Calculated properties

| formula | symmetry | case | method | remark | result |
|---|---|---|---|---|---|
| orthorhombic CoGeMo (001) | Pnma | d_slab = 13.9 Å | r2SCAN+rVV10 | - | electron work function 4.52 eV |
| SrCaNiZn | R3m | neutral Zn vacancy, 28-atom cell | HISS | - | DOS within ~0.4 eV of EF 0.501 states/eV per atom |
| orthorhombic MoNb11 (010) | Cmmm | d_slab = 6.9 Å | r2SCAN+D3(BJ)-ATM | - | DOS within ~0.2 eV of EF 1.238 states/eV per atom |
| trigonal CdTe6Zn5 | P3m1 | - | DD-RSH-CAM | - | theoretical largest spacing between adjacent energy levels near the Fermi level 2.188 eV; theoretical occupied-unoccupied gap 2.188 eV |
| triclinic C2Ge5Si5 | P1 | neutral Ge vacancy (V_Ge) (site 2 of 5), 48-atom host supercell | SOGGA | - | DOS within ~0.4 eV of EF 0.180 states/eV per atom |
| trigonal F6HfRb2 (11-20) | P-3m1 | d_slab = 9.1 Å | HSE06 | - | theoretical lowest direct bandgap 7.972 eV |
| NaS2Sb | - | (001)-oriented slab, thickness ≈ 11 Å, Li substituted for the outermost Na | HSE06 | - | valence band maximum below the vacuum level 5.29 eV |
| orthorhombic ClI | Cmcm | - | r2SCAN+rVV10 | - | theoretical largest spacing between adjacent energy levels near the Fermi level 1.712 eV; theoretical occupied-unoccupied gap 1.712 eV |
| orthorhombic Co5Fe2Ge | Pbam | - | PBEsol | - | theoretical band gap 0.00 eV |
| trigonal MoP | P3m1 | - | rev-vdW-DF2 | - | DOS within ~0.4 eV of EF 0.410 states/eV per atom |
| orthorhombic Co3GeNiSi | Pmn2_1 | neutral Si vacancy (V_Si), 24-atom host supercell | mTASK | - | DOS within ~0.4 eV of EF 0.597 states/eV per atom; spin polarization near EF -47.80 %; total spin moment per cell 17.55 μ_B; maximum site-projected spin moment 1.882 μ_B |
| MgIn6Sn2 | P-3m1 | - | LDA | without LO-TO splitting | highest-frequency Γ mode without LO–TO splitting 144 cm-1 |
| rhombohedral BaO8S2V | R-3 | neutral S vacancy (Vac_S), vs. pure elements, 36 atoms/cell | PBEsol | - | formation energy E_f -0.70 eV |
| tetragonal As7In8Sb | P-4m2 | - | PBE0 | - | theoretical largest spacing between adjacent energy levels near the Fermi level 0.708 eV; theoretical occupied-unoccupied gap 0.708 eV |
| tetragonal V4W3 | I4/mmm | - | r²SCAN | - | lattice parameter along the a axis 3.070 Å; unit-cell parameter c 21.30 Å; density 12.49 g/cm^3; avg. NN distance rNN 2.638 Å; minimum distance between any two atoms 2.630 Å |
| triclinic Cd3Hg2S6Zn | P1 | - | r²SCAN | - | ΔHf -0.65 eV per atom |
| Tl2InBiBr6 | R3 | neutral H interstitial, 30-atom cell | PBEsol | - | total spin moment per cell 1 μ_B; maximum site-projected spin moment 0.079 μ_B |
| orthorhombic AlCa2Ga3Zn4 | C222 | Ge-on-Ga substitution (Ge_Ga) (5-fold site), sublattice concentration 1/9 | HSE06 | - | DOS within ~0.4 eV of EF 0.275 states/eV per atom |
| Co3Nb2Sn | - | (10-10)-oriented slab, approximately 9 Å thick, indexed in the ordered unit cell, with Ni on the outermost Co sites | r²SCAN | - | DOS within ~0.2 eV of EF 1.103 states/eV per atom |
| tetragonal InNi5Te | P4/mmm | neutral Ni-on-Te antisite defect (Ni_Te), 28-atom host supercell | r²SCAN | - | DOS within ~0.4 eV of EF 0.805 states/eV per atom; spin polarization near EF -18.07 %; total spin moment per cell 1.694 μ_B; maximum site-projected spin moment 0.763 μ_B |
| orthorhombic B4Mo2Ti3W | Amm2 | neutral N at an interstitial site (N_i), vs. pure elements, 30 atoms/cell | PBEsol | - | formation energy E_f -0.33 eV |
| monoclinic GaIn6N8Sc | Pm | neutral In vacancy (V_In) (site 5 of 6), 32-atom host supercell | r2SCAN+D3(BJ) | - | theoretical largest spacing between adjacent energy levels near the Fermi level 0.475 eV; theoretical occupied-unoccupied gap 0.475 eV |
| monoclinic AlCr2InSe6 | Cm | - | vdW-DF-cx | doubtful: it includes the strain energy of another functional's geometry | mixing enthalpy with respect to Cmc21 CrAlSe3 and Cmc21 CrInSe3 9.605 meV/atom |
| TiSi3O8 | P3 | B substituting for Si (site 2 of 3), 1 in 9 | r2SCAN+D3(BJ) | - | total spin moment per cell 1 μ_B; maximum site-projected spin moment 0.189 μ_B |